Pd4 Th3 [#148] | DFT (r2SCAN) | ħω_p 2.59 eV | RMS Fermi velocity 2.90 ×10⁵ m/s | λ × ρ0 23.3 ×10⁻¹⁶ Ω m² | lowest free-carrier plasma energy 2.31 eV | maximum plasma frequency 3.07 eV | ρλ product along the best axis 17.7 ×10⁻¹⁶ Ω m²
In1 Pd6 Sb2 [#189] | DFT (r2SCAN) | ħω_p 3.57 eV | RMS Fermi velocity 6.79 ×10⁵ m/s | λ × ρ0 26.9 ×10⁻¹⁶ Ω m² | lowest free-carrier plasma energy 3.40 eV | maximum plasma frequency 3.89 eV | ρλ product along the best axis 23.2 ×10⁻¹⁶ Ω m²
Nb2 S1 Se3 [#187] | r2SCAN+rVV10 | ħω_p 1.48 eV | RMS Fermi velocity 2.26 ×10⁵ m/s | λ × ρ0 61.9 ×10⁻¹⁶ Ω m² | lowest free-carrier plasma energy 1.06 eV | maximum plasma frequency 1.66 eV | ρλ product along the best axis 48.7 ×10⁻¹⁶ Ω m²
Fe4 Sc2 Si4 Zr1 [#71] | DFT (r2SCAN) | ħω_p 1.60 eV | RMS Fermi velocity 1.74 ×10⁵ m/s | λ × ρ0 35.8 ×10⁻¹⁶ Ω m² | lowest free-carrier plasma energy 1.31 eV | maximum plasma frequency 1.93 eV | ρλ product along the best axis 26.0 ×10⁻¹⁶ Ω m²
Lu1 Pt1 Sn1 [#189] | DFT (r2SCAN) | ħω_p 3.25 eV | RMS Fermi velocity 5.34 ×10⁵ m/s | λ × ρ0 26.4 ×10⁻¹⁶ Ω m² | lowest free-carrier plasma energy 2.52 eV | maximum plasma frequency 4.35 eV | ρλ product along the best axis 14.0 ×10⁻¹⁶ Ω m²
Co6 Si4 Y1 [#187] | DFT (r2SCAN) | ħω_p 2.36 eV | RMS Fermi velocity 2.29 ×10⁵ m/s | λ × ρ0 22.8 ×10⁻¹⁶ Ω m² | lowest free-carrier plasma energy 2.05 eV | maximum plasma frequency 2.89 eV | ρλ product along the best axis 17.1 ×10⁻¹⁶ Ω m²
Ba3 Mg1 Zn2 [#123] | DFT (r2SCAN) | ħω_p 4.00 eV | RMS Fermi velocity 5.56 ×10⁵ m/s | λ × ρ0 17.6 ×10⁻¹⁶ Ω m² | lowest free-carrier plasma energy 3.86 eV | maximum plasma frequency 4.07 eV | ρλ product along the best axis 16.6 ×10⁻¹⁶ Ω m²
Co1 Sc3 Si2 [#62] | DFT (r2SCAN) | ħω_p 1.38 eV | RMS Fermi velocity 1.65 ×10⁵ m/s | λ × ρ0 45.4 ×10⁻¹⁶ Ω m² | lowest free-carrier plasma energy 1.15 eV | maximum plasma frequency 1.60 eV | ρλ product along the best axis 34.3 ×10⁻¹⁶ Ω m²
Ca2 Ga3 Si1 [#8] | DFT (r2SCAN) | ħω_p 3.71 eV | RMS Fermi velocity 5.65 ×10⁵ m/s | λ × ρ0 21.3 ×10⁻¹⁶ Ω m² | lowest free-carrier plasma energy 3.21 eV | maximum plasma frequency 4.19 eV | ρλ product along the best axis 18.3 ×10⁻¹⁶ Ω m²
Au2 In1 Mg2 [#127] | DFT (r2SCAN) | ħω_p 6.86 eV | RMS Fermi velocity 11.4 ×10⁵ m/s | λ × ρ0 12.5 ×10⁻¹⁶ Ω m² | lowest free-carrier plasma energy 6.72 eV | maximum plasma frequency 7.13 eV | ρλ product along the best axis 11.5 ×10⁻¹⁶ Ω m²
La2 Ni3 P1 [#69] | DFT (r2SCAN) | ħω_p 2.37 eV | RMS Fermi velocity 2.69 ×10⁵ m/s | λ × ρ0 26.6 ×10⁻¹⁶ Ω m² | lowest free-carrier plasma energy 2.14 eV | maximum plasma frequency 2.49 eV | ρλ product along the best axis 21.4 ×10⁻¹⁶ Ω m²
Al2 Ni1 Y6 [#189] | DFT (r2SCAN) | ħω_p 2.59 eV | RMS Fermi velocity 3.13 ×10⁵ m/s | λ × ρ0 26.2 ×10⁻¹⁶ Ω m² | lowest free-carrier plasma energy 1.46 eV | maximum plasma frequency 3.99 eV | ρλ product along the best axis 11.9 ×10⁻¹⁶ Ω m²